Computed values

tetragonal Hg3SnSe4 (space group No. 139) by r²SCAN => E_f -0.21 eV/atom
tetragonal TaLi3Se4 (space group No. 121) by PET-OMAD-S (machine-learned potential) => lowest optical-branch frequency at the BZ center (negative for an imaginary mode) 35.52 cm-1
tetragonal Y2Sr2O5 (space group No. 123) by r²SCAN => E_f -3.26 eV/atom
InCrFBrCl (space group Pmm2), spins ferromagnetic by r²SCAN => E_f -1.53 eV/atom
tetragonal Al2CuAg2 (space group No. 139) by r²SCAN => calculated E_gap 0.00 eV
rhombohedral Ga7P6Sb (space group No. 160) by PBEsol => mean atomic volume 21.2 A^3/atom
tetragonal SmSF (space group No. 129), at 4 GPa by PBEsol => DOS near EF (about ±0.2 eV) 2.899 states/eV per atom, spin polarization near the Fermi level 99.28 %, maximum spin magnetic moment on a single atom 5.102 μ_B
hexagonal Co2B (space group No. 194), on the lattice of Pt2B by MACE-MPA-0 (machine-learned potential) => single-crystal elastic constant C11 -8.38 GPa, single-crystal elastic constant C12 -26.85 GPa, single-crystal elastic constant C13 -60.33 GPa, single-crystal elastic constant C33 -70.12 GPa, single-crystal elastic constant C44 14.63 GPa
cubic SnCr6P (space group No. 200) by AM05 (remark: doubtful: it includes the strain energy of another functional's geometry) => E_f -0.04 eV/atom
tetragonal MgF2, -1% biaxial strain in the (001) plane by optB88-vdW => energy difference ΔE with respect to the unstrained lattice 1.424 meV atom⁻¹, direction-averaged in-plane stress σip (positive for tension) -2.049 GPa
In4Sb3Se (space group Pmm2), on the lattice of Sc4Sb3Se by mBEEF => DOS near EF (about ±0.2 eV) 0.365 states/eV per atom
rhombohedral NbRu4C3N2 (space group No. 166) by r²SCAN => crystallographic density Dx 8.966 g/cm³, average distance from each atom to its closest neighbor 2.084 Å, a 3.163 Å, lattice constant c 35.99 Å, average nearest-neighbor distance at the 6-coordinate Ru site 2.172 Å
Ru3Mo4 (space group I4/mmm), on the lattice of W3Mo4 by r²SCAN => DOS near EF (about ±0.2 eV) 1.151 states/eV per atom, shear modulus (VRH average) 57.78 GPa, isotropic Young's modulus in the Voigt–Reuss–Hill (VRH) scheme 158.3 GPa, single-crystal elastic constant C11 275.6 GPa, single-crystal elastic constant C12 223.1 GPa, single-crystal elastic constant C13 159.6 GPa
orthorhombic Zn6Te5O (space group No. 23) by MACE-MPA-0 (machine-learned potential) => mean atomic volume 23.4 A^3/atom
hexagonal Zr6SiSb2 (space group No. 189) by r2SCAN+D3(BJ)+SOC => calculated E_gap 0.00 eV
triclinic C6H5FN2 (space group No. 2), at 6 GPa by HSE06+D3(BJ) => calculated smallest valence-to-conduction band gap at the same k-point 4.218 eV